Relaxed structures from a DFT study of an O vacancy near the interface of Al2O3 on Ga-terminated GaAs(001)

They can include metastable forms and reference structures, such as a clean host or a free molecule. Learned potentials proposed many of the starting structures, and made any amorphous part.

A periodic cell (Al56As48Ga56H2O94, charge +1, net moment 1 μB), relaxed in r2SCAN:
256
Lattice="11.3358 0 0 0 11.3358 0 -0.0466 0.1965 31.2178" pbc="T T T"
Ga 8.648 8.715 0.183
O 1.616 4.031 0.281
Ga 0.211 11.204 0.324
Ga 8.887 2.137 0.419
Ga 2.642 8.759 0.357
Ga 5.307 0.526 0.495
Ga 2.873 2.969 1.02
As 6.883 7.391 1.344
As 9.717 4.387 1.351
As 1.238 7.155 1.521
As 4.372 4.683 1.711
As 4.106 10.139 1.722
As 9.872 10.121 1.722
As 6.964 1.62 1.812
As 1.308 1.391 1.906
Ga 8.316 5.826 2.823
Ga 11.167 3.053 2.953
Ga 2.701 5.846 3.046
Ga 5.593 8.697 3.02
Ga 11.256 8.595 3.057
Ga 8.379 0.139 3.177
Ga 5.667 3.164 3.185
Ga 2.741 0.083 3.301
As 1.293 4.394 4.435
As 9.763 7.185 4.386
As 4.138 7.288 4.449
As 4.194 1.633 4.516
As 9.819 1.625 4.474
As 7.082 4.53 4.533
As 6.979 10.033 4.532
As 1.295 9.975 4.578
Ga 5.588 0.181 5.934
Ga 11.227 0.159 5.895
Ga 2.713 2.998 5.912
Ga 8.435 3.013 5.931
Ga 11.21 5.809 5.857
Ga 5.553 5.879 5.894
Ga 8.419 8.599 5.905
Ga 2.757 8.627 5.969
As 1.318 1.551 7.329
As 7.012 1.59 7.338
As 4.161 4.419 7.303
As 9.844 4.407 7.344
As 1.306 7.202 7.322
As 4.167 10.081 7.342
As 9.829 10.054 7.304
As 6.984 7.231 7.35
Ga 8.43 0.138 8.73
Ga 5.566 2.994 8.745
Ga 2.746 5.81 8.739
Ga 11.253 8.65 8.748
Ga 2.739 0.136 8.765
Ga 11.238 2.964 8.752
Ga 8.402 5.796 8.761
Ga 5.584 8.665 8.766
As 1.341 4.376 10.132
As 9.834 1.528 10.18
As 4.172 1.55 10.161
As 6.994 4.377 10.194
As 4.154 7.239 10.17
As 9.822 7.228 10.155
As 1.34 10.044 10.204
As 7.027 10.071 10.156
Ga 11.27 5.803 11.527
Ga 5.615 0.136 11.571
Ga 11.262 0.134 11.625
Ga 8.386 2.904 11.609
Ga 2.725 2.951 11.552
Ga 5.58 5.831 11.589
Ga 8.418 8.643 11.588
Ga 2.761 8.629 11.654
As 9.882 4.341 12.911
As 4.133 4.372 12.934
As 1.358 1.561 13.035
As 1.316 7.156 13.023
As 6.973 7.278 13.02
As 9.856 10.014 13.032
As 4.245 10.073 13.02
As 6.973 1.496 13.088
Ga 8.459 5.771 14.228
Ga 2.861 0.182 14.418
Ga 5.468 2.974 14.4
Ga 11.26 3.002 14.432
Ga 2.756 5.719 14.418
Ga 11.303 8.623 14.462
Ga 8.413 11.351 14.482
Ga 5.564 8.658 14.562
As 6.975 4.456 15.59
As 9.854 1.511 15.801
As 9.837 7.067 15.773
As 4.035 7.2 15.836
As 1.579 9.976 15.769
As 4.109 1.642 15.992
As 1.371 4.314 15.951
As 7.09 9.976 16.081
Ga 8.167 2.868 16.899
Ga 0.2 0.185 16.958
Ga 5.625 5.859 17.052
Ga 5.767 0.363 17.251
Ga 0.139 5.977 17.259
Ga 8.26 8.043 17.328
Ga 2.37 2.684 17.598
Ga 2.709 8.491 17.59
O 6.945 1.753 17.907
O 6.69 7.218 17.915
O 0.963 7.628 17.894
H 4.976 4.864 18.08
O 1.269 1.224 18.186
O 11.15 10.399 18.407
O 8.626 3.664 18.476
O 4.298 8.359 18.685
O 4.743 11.153 18.713
O 9.513 7.984 18.818
Al 11.18 8.691 18.774
O 11.204 5.059 18.861
O 2.79 3.775 19.101
O 2.24 9.93 19.27
Al 7.502 2.407 19.522
Al 5.914 7.699 19.525
Al 1.102 11.286 19.546
Al 9.935 3.896 19.689
Al 3.895 9.652 19.849
Al 1.291 4.72 20.005
O 6.303 3.733 20.094
Al 4.383 3.769 20.127
Al 5.221 0.617 20.156
O 6.932 0.689 20.335
O 0.292 3.167 20.35
O 5.195 6.172 20.293
O 2.051 6.444 20.268
O 9.087 2.313 20.362
O 7.444 6.995 20.351
O 6.083 9.299 20.493
Al 8.999 7.666 20.558
O 0.028 8.521 20.57
O 4.369 2.063 20.733
Al 7.007 5.329 20.74
O 8.978 4.972 20.835
O 10.918 11.254 20.758
O 1.861 0.874 21
Al 3.647 6.563 21.068
O 8.805 9.36 21.056
O 3.805 8.367 21.24
Al 7.386 10.45 21.221
Al 9.758 1.103 21.34
Al 0.766 7.056 21.337
O 4.242 10.902 21.254
O 3.441 4.632 21.37
Al 0.921 2.214 21.648
O 0.287 5.34 21.556
Al 10.455 9.763 21.57
Al 3.377 1.09 21.878
O 9.874 7.177 22.131
O 8.617 0.199 22.238
Al 9.964 5.304 22.338
Al 5.045 9.246 22.26
O 6.729 5.189 22.508
O 10.81 1.805 22.612
O 2.203 2.729 22.802
O 6.5 10.301 22.858
O 3.647 6.485 23.007
O 1.185 7.634 22.975
Al 3.114 4.435 23.091
O 6.035 7.845 23.112
O 6.681 2.035 23.214
O 9.057 3.822 23.255
O 10.842 9.617 23.302
Al 7.258 3.724 23.358
O 4.01 0.838 23.531
Al 5.465 6.142 23.455
Al 7.666 0.284 23.738
Al 10.841 7.59 23.747
O 3.753 9.387 23.667
O 4.697 4.351 23.822
Al 2.754 7.865 23.795
Al 9.851 2.413 23.966
O 10.668 5.81 23.997
Al 7.131 8.796 24.177
O 1.514 0.661 24.27
Al 5.385 1.617 24.316
O 2.031 4.404 24.539
Al 0.418 10.63 24.477
Al 3.103 10.87 24.519
Al 1.532 2.549 24.597
O 8.28 10.129 24.563
O 8.771 1.355 24.826
O 8.572 7.73 24.902
O 11.139 3.065 24.965
O 6.93 4.056 25.037
O 1.79 9.7 25.136
O 6.445 0.433 25.224
O 5.557 6.237 25.237
Al 10.811 4.789 25.367
O 2.351 7.149 25.487
O 11.05 8.126 25.513
Al 9.508 9.314 25.494
O 4.792 2.595 25.642
Al 5.159 4.412 25.589
O 6.08 8.95 25.7
O 10.624 10.728 25.794
Al 2.22 5.414 25.979
O 3.982 11.357 26.026
O 9.291 5.13 26.302
Al 1.366 8.424 26.283
Al 7.849 0.985 26.414
O 2.029 2.288 26.37
Al 5.606 10.501 26.418
Al 7.73 4.212 26.528
Al 5.866 7.381 26.5
Al 3.704 1.713 26.645
Al 8.912 7.137 26.608
O 3.706 4.811 26.677
O 0.579 5.208 26.713
O 7.966 2.604 27.097
O 9.001 8.957 27.146
O 6.133 4.623 27.429
O 7.331 6.848 27.425
Al 10.544 10.973 27.528
O 6.613 11.453 27.646
O 4.569 7.145 27.669
O 9.041 0.474 27.758
Al 0.843 2.25 27.766
O 2.138 8.89 27.893
O 0.703 0.5 27.981
O 10.654 3.152 28.018
O 9.993 6.892 28.004
O 4.836 9.757 27.963
Al 10.479 5.17 28.103
Al 4.452 5.407 28.23
O 4.331 1.672 28.271
Al 8.992 2.709 28.526
Al 3.785 8.451 28.532
O 11.085 9.64 28.536
O 8.597 4.547 28.737
Al 7.126 5.546 28.661
Al 9.704 8.537 28.82
Al 4.885 11.314 28.79
Al 1.432 10.328 28.945
O 1.841 2.795 29.117
Al 7.727 11.383 29.188
O 3.112 5.293 29.284
O 3.049 11.228 29.32
Al 3.113 1.671 29.58
O 0.142 5.355 29.578
O 5.74 5.775 29.661
O 8.448 9.791 29.704
O 8.345 1.73 29.845
Al 1.699 4.509 29.837
O 6.045 11.423 30.114
H 10.975 0.784 30.264
O 3.813 8.069 30.301
O 9.77 7.703 30.49
O 1.28 10.011 30.721
O 3.923 1.978 31.08
Ga 4.969 6.612 31.136
Ga 10.873 6.258 31.169

A periodic cell (Al56As48Ga56H2O94, charge +1, net moment 1 μB), relaxed in r2SCAN:
256
Lattice="11.3358 0 0 0 11.3358 0 -0.0466 0.1965 31.2178" pbc="T T T"
Ga 7.904 2.943 0.029
Ga 8.553 8.665 0.183
O 1.6 4.016 0.285
Ga 0.149 11.198 0.302
Ga 2.581 8.764 0.351
Ga 5.251 0.509 0.525
Ga 2.82 2.933 1.064
As 9.669 4.344 1.301
As 6.774 7.281 1.252
As 1.195 7.141 1.51
As 4.329 4.643 1.743
As 4.074 10.1 1.717
As 9.841 10.075 1.686
As 6.951 1.587 1.798
As 1.256 1.347 1.905
Ga 8.263 5.834 2.747
Ga 11.12 3.022 2.931
Ga 5.612 8.634 2.956
Ga 8.415 0.115 3.136
Ga 2.663 5.845 3.05
Ga 11.216 8.581 3.051
Ga 5.656 3.087 3.2
Ga 2.707 0.046 3.293
As 1.25 4.378 4.414
As 9.721 7.154 4.353
As 4.119 7.286 4.427
As 4.146 1.608 4.512
As 9.789 1.617 4.471
As 7.058 4.523 4.494
As 6.954 10.031 4.474
As 1.259 9.953 4.575
Ga 11.173 5.797 5.835
Ga 11.2 0.148 5.888
Ga 5.571 0.159 5.908
Ga 2.677 2.992 5.899
Ga 8.396 3.013 5.912
Ga 5.526 5.863 5.865
Ga 8.386 8.592 5.859
Ga 2.737 8.609 5.955
As 1.292 1.541 7.32
As 6.984 1.577 7.317
As 4.137 4.408 7.284
As 9.815 4.397 7.328
As 1.279 7.186 7.304
As 6.959 7.223 7.321
As 9.797 10.036 7.282
As 4.146 10.069 7.325
Ga 2.721 0.127 8.749
Ga 8.406 0.127 8.709
Ga 5.543 2.984 8.727
Ga 11.213 2.958 8.739
Ga 2.722 5.8 8.722
Ga 8.378 5.794 8.74
Ga 11.23 8.64 8.728
Ga 5.565 8.654 8.746
As 4.152 1.543 10.148
As 1.32 4.368 10.119
As 9.802 7.221 10.14
As 7.006 10.062 10.141
As 9.81 1.518 10.163
As 6.973 4.372 10.175
As 4.133 7.231 10.153
As 1.319 10.036 10.186
Ga 2.707 2.945 11.539
Ga 11.252 5.799 11.514
Ga 5.599 0.131 11.558
Ga 11.245 0.129 11.609
Ga 8.367 2.901 11.592
Ga 5.562 5.826 11.573
Ga 2.745 8.624 11.637
Ga 8.402 8.639 11.574
As 9.865 4.337 12.898
As 4.118 4.367 12.921
As 1.341 1.556 13.024
As 1.301 7.154 13.011
As 6.958 7.273 13.006
As 9.841 10.012 13.02
As 4.229 10.069 13.008
As 6.957 1.495 13.075
Ga 8.445 5.77 14.217
Ga 2.849 0.181 14.408
Ga 5.455 2.974 14.39
Ga 11.246 3 14.421
Ga 2.74 5.714 14.404
Ga 11.293 8.626 14.45
Ga 5.556 8.66 14.548
Ga 8.401 11.352 14.469
As 6.964 4.453 15.584
As 9.843 1.509 15.792
As 9.825 7.071 15.76
As 4.035 7.188 15.819
As 1.572 9.976 15.764
As 1.357 4.315 15.941
As 4.097 1.644 15.984
As 7.08 9.98 16.071
Ga 8.159 2.867 16.893
Ga 0.194 0.19 16.953
Ga 5.626 5.861 17.052
Ga 5.756 0.367 17.245
Ga 0.128 5.985 17.243
Ga 8.259 8.053 17.32
Ga 2.362 2.693 17.593
Ga 2.719 8.468 17.559
O 6.934 1.757 17.906
O 6.684 7.232 17.905
O 0.964 7.629 17.886
H 4.972 4.871 18.084
O 1.259 1.235 18.18
O 11.139 10.412 18.402
O 8.618 3.669 18.468
O 4.285 8.369 18.683
O 4.733 11.153 18.707
O 11.194 5.065 18.844
O 9.518 7.996 18.805
Al 11.187 8.704 18.764
O 2.783 3.781 19.102
O 2.215 9.941 19.289
Al 7.494 2.416 19.519
Al 5.919 7.717 19.519
Al 1.093 11.304 19.546
Al 9.925 3.907 19.683
Al 3.866 9.655 19.85
Al 1.279 4.733 19.985
Al 5.219 0.612 20.149
O 6.301 3.746 20.091
Al 4.387 3.766 20.118
O 6.928 0.696 20.333
O 0.285 3.184 20.346
O 5.21 6.195 20.285
O 2.068 6.443 20.258
O 7.453 7.011 20.339
O 9.082 2.324 20.358
Al 9.006 7.684 20.548
O 6.085 9.308 20.498
O 0.022 8.525 20.562
O 4.372 2.063 20.723
Al 7.003 5.348 20.738
O 8.975 4.984 20.831
O 10.918 11.27 20.754
O 1.86 0.895 20.996
O 8.81 9.379 21.041
Al 3.662 6.564 21.063
O 3.802 8.371 21.244
Al 7.39 10.463 21.219
Al 9.758 1.119 21.337
Al 0.788 7.073 21.321
O 4.236 10.906 21.254
O 3.482 4.641 21.373
O 0.282 5.368 21.533
Al 0.923 2.234 21.644
Al 10.457 9.777 21.561
Al 3.378 1.101 21.873
O 9.858 7.198 22.135
O 8.618 0.213 22.235
Al 9.965 5.328 22.329
Al 5.051 9.258 22.254
O 6.728 5.21 22.509
O 10.811 1.824 22.607
O 2.209 2.751 22.793
O 6.505 10.315 22.859
O 3.653 6.489 23.006
O 1.194 7.659 22.958
Al 3.139 4.448 23.089
O 6.036 7.859 23.123
O 6.694 2.067 23.228
O 9.066 3.848 23.258
O 10.843 9.639 23.294
Al 7.268 3.759 23.379
O 4.016 0.864 23.53
Al 5.469 6.156 23.468
Al 7.671 0.301 23.735
Al 10.845 7.614 23.729
O 3.761 9.404 23.662
O 4.71 4.359 23.846
Al 2.765 7.881 23.776
Al 9.857 2.435 23.963
O 10.697 5.833 23.978
Al 7.132 8.814 24.183
O 1.518 0.681 24.259
Al 5.392 1.645 24.317
O 2.052 4.42 24.534
Al 0.415 10.655 24.47
Al 3.11 10.887 24.514
Al 1.544 2.565 24.584
O 8.281 10.149 24.571
O 8.786 1.363 24.819
O 8.568 7.749 24.906
O 11.154 3.087 24.953
O 6.956 4.117 25.056
O 1.789 9.725 25.121
O 6.447 0.452 25.224
Al 10.833 4.814 25.349
O 5.522 6.259 25.254
O 2.356 7.172 25.472
O 11.048 8.149 25.5
Al 9.51 9.33 25.499
Al 5.181 4.429 25.618
O 4.814 2.614 25.659
O 6.084 8.966 25.71
O 10.628 10.75 25.802
Al 2.229 5.438 25.963
O 3.992 11.369 26.023
O 9.323 5.167 26.273
Al 1.362 8.446 26.258
Al 7.85 0.998 26.402
O 2.051 2.298 26.352
Al 5.624 10.521 26.426
Al 5.867 7.398 26.511
Al 3.721 1.721 26.643
Al 7.767 4.248 26.558
Al 8.918 7.149 26.607
O 3.676 4.816 26.735
O 0.599 5.228 26.701
O 7.955 2.617 27.059
O 8.994 8.983 27.15
O 6.118 4.633 27.427
O 7.336 6.841 27.419
Al 10.561 11.02 27.534
O 6.67 11.446 27.646
Al 0.876 2.285 27.746
O 4.549 7.162 27.667
O 9.105 0.606 27.794
O 2.12 8.924 27.865
O 0.727 0.536 27.991
O 10.681 3.156 27.991
O 10.005 6.915 27.999
O 4.834 9.776 27.966
Al 10.481 5.179 28.085
Al 4.498 5.417 28.227
O 4.339 1.671 28.274
Al 9.042 2.577 28.452
Al 3.758 8.478 28.507
O 11.069 9.68 28.541
O 8.618 4.541 28.633
Al 7.146 5.541 28.678
Al 9.69 8.566 28.824
Al 4.857 11.316 28.81
Al 1.423 10.349 28.939
O 1.9 2.872 29.072
Al 7.697 11.42 29.25
O 3.037 11.245 29.327
O 3.261 5.341 29.495
O 0.187 5.385 29.546
Al 3.114 1.693 29.58
O 5.745 5.802 29.628
O 8.429 9.819 29.715
O 8.293 1.787 29.853
Al 1.73 4.541 29.862
O 6.014 11.437 30.128
H 10.898 0.836 30.282
O 3.679 8.052 30.255
O 9.733 7.701 30.477
O 1.243 10.041 30.71
Ga 4.542 6.348 30.94
O 3.892 1.981 31.095
Ga 10.828 6.251 31.15

A periodic cell (Al56As48Ga56H2O94), relaxed in r2SCAN:
256
Lattice="11.3358 0 0 0 11.3358 0 -0.0466 0.1965 31.2178" pbc="T T T"
Ga 4.804 6.437 0.063
Ga 8.671 8.76 0.164
Ga 2.639 8.849 0.348
Ga 0.191 11.277 0.256
Ga 5.417 0.653 0.493
Ga 3.021 3.182 0.852
As 9.701 4.428 1.295
As 6.868 7.425 1.286
As 1.263 7.214 1.516
As 7.16 1.86 1.597
As 1.361 1.603 1.694
As 9.894 10.194 1.69
As 4.137 10.256 1.661
As 4.412 4.756 1.939
Ga 8.322 5.874 2.779
Ga 11.158 3.106 2.897
Ga 8.397 0.299 3.033
Ga 11.278 8.674 3.024
Ga 5.605 8.78 2.964
Ga 2.676 5.938 3.122
Ga 2.735 0.247 3.167
Ga 5.793 3.132 3.175
As 9.768 7.257 4.338
As 9.841 1.69 4.437
As 1.254 4.452 4.428
As 4.159 7.396 4.444
As 7.011 10.158 4.43
As 4.213 1.701 4.471
As 7.12 4.59 4.526
As 1.324 10.11 4.493
Ga 11.193 5.883 5.841
Ga 8.419 8.696 5.831
Ga 5.599 0.239 5.883
Ga 11.246 0.232 5.86
Ga 2.729 3.068 5.872
Ga 8.478 3.09 5.912
Ga 5.572 5.948 5.862
Ga 2.768 8.753 5.923
As 1.34 1.616 7.304
As 7.029 1.652 7.295
As 4.174 4.487 7.271
As 9.862 4.475 7.35
As 1.319 7.293 7.272
As 7.005 7.312 7.309
As 9.841 10.119 7.263
As 4.189 10.158 7.327
Ga 8.438 0.196 8.698
Ga 11.263 3.022 8.742
Ga 5.58 3.05 8.714
Ga 2.753 5.884 8.701
Ga 8.406 5.868 8.743
Ga 5.595 8.72 8.743
Ga 11.258 8.712 8.72
Ga 2.754 0.201 8.751
As 4.19 1.609 10.148
As 1.364 4.439 10.114
As 9.836 7.285 10.141
As 7.041 10.123 10.137
As 9.848 1.576 10.161
As 7.002 4.432 10.175
As 4.164 7.292 10.153
As 1.35 10.097 10.184
Ga 2.741 3.007 11.543
Ga 11.28 5.849 11.517
Ga 5.625 0.177 11.561
Ga 11.27 0.176 11.619
Ga 8.396 2.952 11.594
Ga 5.585 5.874 11.581
Ga 2.761 8.672 11.644
Ga 8.425 8.691 11.579
As 4.143 4.417 12.939
As 9.895 4.382 12.904
As 1.371 1.604 13.024
As 1.32 7.193 13.025
As 6.984 7.316 13.015
As 9.87 10.044 13.032
As 4.25 10.108 13.01
As 6.991 1.529 13.078
Ga 8.479 5.815 14.233
Ga 2.863 0.209 14.416
Ga 5.481 3.001 14.391
Ga 11.269 3.034 14.434
Ga 2.759 5.757 14.435
Ga 11.295 8.638 14.486
Ga 8.426 11.373 14.486
Ga 5.549 8.673 14.563
As 6.996 4.481 15.575
As 9.873 1.528 15.807
As 9.847 7.068 15.828
As 1.579 9.996 15.769
As 4.014 7.243 15.866
As 4.122 1.666 15.979
As 1.371 4.334 15.964
As 7.095 9.979 16.075
Ga 8.204 2.914 16.9
Ga 0.214 0.192 16.985
Ga 5.619 5.864 17.027
Ga 5.799 0.393 17.223
Ga 0.167 5.967 17.35
Ga 8.224 8.03 17.363
Ga 2.393 2.705 17.612
Ga 2.656 8.56 17.676
O 6.983 1.773 17.887
O 0.919 7.663 17.923
H 5.016 4.834 18.036
O 6.679 7.174 17.966
O 1.292 1.221 18.202
O 11.175 10.381 18.433
O 8.69 3.686 18.482
O 4.305 8.327 18.674
O 4.787 11.196 18.694
O 9.443 7.981 18.889
Al 11.125 8.677 18.852
O 2.853 3.842 19.022
O 11.256 5.058 18.953
O 2.319 9.946 19.224
Al 7.544 2.387 19.508
Al 5.833 7.568 19.571
Al 1.121 11.259 19.564
Al 10.036 3.827 19.69
Al 4.014 9.692 19.805
Al 5.212 0.734 20.125
O 6.381 3.724 20.109
Al 4.371 3.982 20.154
Al 1.387 4.71 20.167
O 6.926 0.694 20.327
O 9.147 2.234 20.289
O 4.923 6.015 20.3
O 1.855 6.56 20.332
O 0.347 3.126 20.36
O 7.367 6.838 20.411
O 6.08 9.245 20.451
Al 8.907 7.622 20.609
O -0.017 8.539 20.637
O 4.356 2.168 20.743
Al 7.258 5.13 20.829
O 10.904 11.206 20.789
O 9.065 4.834 20.9
O 1.857 0.845 21.017
Al 3.445 6.663 21.07
O 3.819 8.407 21.19
O 8.739 9.287 21.174
Al 7.334 10.432 21.217
O 4.285 10.951 21.196
Al 9.749 1.061 21.349
O 3.037 4.595 21.302
Al 0.555 7.01 21.484
Al 10.41 9.743 21.644
Al 0.908 2.175 21.69
O 0.329 5.212 21.734
Al 3.385 1.105 21.852
O 9.914 7.049 22.091
O 8.587 0.174 22.237
Al 4.998 9.222 22.283
Al 9.999 5.173 22.448
O 10.777 1.777 22.618
O 6.808 5.143 22.555
O 2.158 2.695 22.861
O 3.524 6.488 22.943
O 6.468 10.271 22.863
O 6.041 7.813 23.03
Al 2.929 4.469 23.083
O 1.048 7.574 23.119
O 6.702 2.017 23.255
O 9.034 3.756 23.341
Al 5.396 6.12 23.279
O 10.786 9.61 23.369
O 3.99 0.724 23.478
Al 7.254 3.705 23.52
O 4.635 4.3 23.516
O 3.705 9.3 23.666
Al 7.696 0.261 23.774
Al 10.659 7.505 23.92
Al 2.645 7.793 23.912
Al 9.868 2.36 24.014
O 10.575 5.714 24.121
Al 7.149 8.788 24.087
Al 5.37 1.475 24.238
O 1.518 0.59 24.304
Al 0.415 10.57 24.52
Al 3.082 10.797 24.518
Al 1.57 2.542 24.639
O 8.272 10.095 24.566
O 2.066 4.39 24.674
O 8.798 7.719 24.723
O 8.764 1.329 24.865
O 11.174 2.995 24.97
O 5.286 6.199 25.035
O 6.447 0.399 25.229
O 6.803 4.101 25.174
O 1.779 9.613 25.168
Al 4.999 4.335 25.265
O 4.71 2.528 25.438
Al 10.797 4.675 25.496
Al 9.493 9.294 25.537
O 2.35 7.084 25.614
O 6.116 8.875 25.632
O 11.04 8.079 25.661
O 10.609 10.7 25.833
O 4.024 11.281 25.995
Al 2.241 5.37 26.327
Al 5.856 7.237 26.298
Al 7.784 1.102 26.43
O 2.105 2.205 26.363
Al 1.357 8.363 26.367
Al 5.664 10.422 26.417
O 9.319 4.967 26.497
Al 3.775 1.653 26.583
O 3.867 4.662 26.557
Al 8.932 7.006 26.567
Al 7.497 4.485 26.774
O 0.52 5.126 26.81
O 7.309 6.398 26.777
O 7.908 2.719 27.132
O 8.867 8.819 27.122
Al 10.592 11.013 27.547
O 4.72 7.147 27.64
O 6.673 11.427 27.637
O 9.104 0.584 27.746
Al 0.967 2.177 27.74
O 10.77 2.93 27.852
O 6.046 4.488 27.92
O 2.177 8.888 27.934
O 0.803 0.433 27.997
O 4.868 9.737 27.968
Al 4.412 5.424 28.095
O 9.838 6.801 28.099
O 4.39 1.635 28.213
Al 10.351 5.055 28.214
O 2.61 5.614 28.303
Al 9.157 2.449 28.375
Al 3.834 8.393 28.507
O 11.056 9.603 28.482
Al 9.656 8.489 28.79
Al 4.896 11.284 28.795
Al 1.468 10.301 28.933
O 1.948 2.858 29.059
O 9.035 4.088 29.217
Al 7.722 11.401 29.228
O 3.096 11.256 29.367
Al 1.738 4.691 29.497
Al 3.192 1.709 29.55
O 0.105 5.336 29.622
O 8.451 9.804 29.675
Ga 6.32 4.289 29.763
O 8.39 1.684 29.854
O 4.891 5.482 29.863
O 6.061 11.438 30.11
H 10.911 0.844 30.21
O 3.756 8.079 30.302
O 9.832 7.777 30.519
Al 8.309 3.284 30.747
O 1.252 10.069 30.705
O 4.059 2.119 31
O 2.246 4.699 31.102
Ga 10.879 6.306 31.159
